Calculated properties

| Compound | Space group | System | Functional | Remark | Result |
|---|---|---|---|---|---|
| hydroxylated monoclinic-phase HfO$_{2}$ (-111), OH site density 2.3 per nm² terminal plus 2.3 per nm² bridging | - | reaction O-H* + Fe(iPr-amd)2 → O-Fe(iPr-amd)* + HiPr-amd (first ligand exchange; iPr-amd = N,N'-diisopropylacetamidinato), 1.31 nm² surface cell | r2SCAN+rVV10 | crowded by its periodic images | Bader charge of the reacting H atom at the transition state 0.56 e; Bader charge of the reacting Fe atom at the transition state 1.36 e |
| wurtzite gallium mononitride | - | K incorporated on the Ga sublattice (K$_{\mathrm{Ga}}$), charge 0, spin 1, about Cs symmetry, nucleus: Ga with 4 N at 1.93 to 1.94 Å, 1.94 Å from the atom with the most spin, mean of 2 alike | HSE | - | quadrupole coupling eQVzz/h of ⁶⁹Ga 18.0 MHz; field-gradient asymmetry η 0.36; net spin on the atom (in its Voronoi cell) -0.007 electrons; net s spin on the atom (in its PAW sphere) -0.005 electrons; net p spin on the atom (in its PAW sphere) -0.013 electrons; net d spin on the atom (in its PAW sphere) 0.008 electrons |
| interstitial F at the coincidence interface of Al$_{3}$Sc(111) with N-terminated WC-type TaN(0001) | - | 0.87 nm² of interface per solute atom, surface cell ratio 1:4, relative rotation 0°, residual TaN strain -1.6% / -1.6% | r²SCAN | not checked against measurements; an idealized interface, with no sites tried inside the TaN | segregation energy from an interstitial site in bulk Al3Sc (negative if bound) (most stable site) -1.13 eV |
| W (wolfram) | Pm-3n, no. 223 | He hopping between interstitial positions, at the highest-energy saddle point for 3D diffusion, He coordinated by 5 W | r²SCAN | - | shortest He-W distance 1.96 Å; distance of He from the nearest ideal W site 1.79 Å; length of He's hop 0.94 Å |
| 4H-SiC | P63mc | C on Si's site next to Mg on Si's site, 4H polytype, charge +1, Cs symmetry, local vibrational mode: the highest of 4, mainly a stretch of C-C | r²SCAN | the ground state's spin is unsure | share of the mode's kinetic energy (on the defect's C) 0.54; share of the mode's kinetic energy (on a C 1.43 Å from the defect's C) 0.42; angle of the motion from the c axis (for the defect's C) 9 degrees |
| rearranged form of fluorinated α-Al2O3(1-102), with terminal F and bridging F, after adsorbing 3.3 HF per nm² | - | reaction HF(g) → HF(surface, split or whole), 1.22 nm² surface cell | rev-vdW-DF2//r2SCAN+rVV10 | not checked against measurements; a rebuilt layer, which a real surface needn't reach | mean reaction energy (from zero up to this coverage) -1.45 eV; mean reaction energy (from 1.6 per nm² up to this coverage) -1.48 eV |
| α-quartz silicon(IV) oxide | - | Mg–Li defect pair (Mg$_{\mathrm{Si}}$–Li$_{\mathrm{i}}$), N↑ − N↓ equivalent to 1 μB at q = 0 and 0 μB at q = -1 | DD-r2SCAN | such values missed their lab check | vertical emission energy if radiative (electron capture at charge 0) 5.09 eV; vertical photoionization energy (electron release from charge -1) 8.25 eV; vertical emission energy if radiative (hole capture at charge -1) 2.33 eV; vertical photoionization energy (hole release from charge 0) 5.49 eV |
| O diffusion along the Σ7 (0001) twist grain boundary in hcp Ru | - | - | RPBE | the same calculation in r2SCAN missed its lab check | segregation energy from its most stable site in bulk Ru (negative if bound) -1.14 eV |
| Al(C$_{2}$H$_{5}$)$_{3}$ on the CH$_{3}$O-modified Al$_{3}$Ta(110) slab (aluminum termination, initial CH$_{3}$O surface density 8.6 per nm²) | - | surface cell area 1.4 nm² | r2SCAN+rVV10//rev-vdW-DF2 | the same calculation in rev-vdW-DF2 missed its lab check on clean surfaces; the layer has a lower arrangement that the search missed | adsorption energy (negative if bound) -0.68 eV |
| zinc blende indium monophosphide | - | S–vacancy defect pair (S$_{\mathrm{P}}$–Vac$_{\mathrm{In}}$), charge 0, spin 1, about Cs symmetry, nucleus: In with 4 P at 2.55 to 2.57 Å, 2.55 Å from the atom with the most spin, mean of 2 alike | r2SCAN on HSE06 geometries | the ground state is unsure | net spin on the atom (in its Voronoi cell) 0.004 electrons |
| gaseous WClBr2 | - | name: dibromochlorotungsten | binary-encounter-Bethe (BEB) theory on G0W0 levels//ωB97X-D3(BJ) | not checked against measurements | peak total electron-impact ionization cross section 17.4 Å²; electron energy at the peak of the ionization cross section 63 eV |
| Br adsorbed on clean Si(111)-2×2 (adatom and rest-atom structure), 7.8 atoms/nm² | - | 1.53 nm² surface cell | r2SCAN+rVV10 | a rebuilt layer, which a real surface needn't reach | number of broken back bonds in the cell 10 |
| Si→Ni substitution at the coincident-site-lattice interface of C54 TiSi$_{2}$(001) and two-layer graphene | - | most stable site, one solute atom per 0.59 nm², matched at 1:4 surface cells, rotated by 0.1°, graphene strained by -2.8% and -3.4%, with a the shortest axis and c the longest | r2SCAN+rVV10 | an idealized interface, with no sites tried inside the graphene | shortest Ni-Si distance from the solute 2.25 Å; shortest Ni-Ti distance from the solute 2.78 Å; Bader charge of the Ni solute -0.63 e; Voronoi volume of the Ni solute 15.0 Å³ |
| amorphous oxide of In and Zn in the atomic ratio 1:1 | - | O atom (of a hydroxyl; neighbours In at 2.19 Å (which has 5 O), In at 2.27 Å (6 O), In at 2.29 Å (6 O); H at 0.987 Å; 0.99 Å from the defect) at interstitial H (charge +1; as a hydroxyl; nearest metals In at 2.6 Å, In at 2.7 Å, In at 2.8 Å, Zn at 3.0 Å and In at 3.1 Å) | LAK ΔSCF on r2SCAN geometries | a learned potential made the glass; without the cell's charged background, about 0.2 eV higher per unit of positive charge | core-level O 1s binding-energy shift (relative to its element's mean in the defect-free film) 1.66 eV |
| amorphous oxide of In and Ga in the atomic ratio 1:1 | - | In atom (bonded to 5 O; 3.58 Å from the defect) at interstitial H (charge +1; as a hydroxyl; nearest metals Ga at 2.5 Å, In at 2.7 Å, In at 2.7 Å, Ga at 2.8 Å and In at 3.1 Å) | LAK on r2SCAN geometries | such values missed their lab check, which had only other elements; a learned potential made the glass | quadrupole coupling C_Q of ¹¹⁵In 307 MHz |
| clean GaAs(111)A-2×2 | - | reaction GaCl3(g) → GaCl2* + Cl* (dissociative adsorption; GaCl2 goes to the As atom and Cl to the Ga atom) at two bonded surface atoms (bare Ga and bare As), 1.66 nm² cell | HSE06-D3(BJ)//r2SCAN+rVV10 | not checked against measurements; other bonds change too | reaction energy (from the separated reactants to the product) -2.79 eV |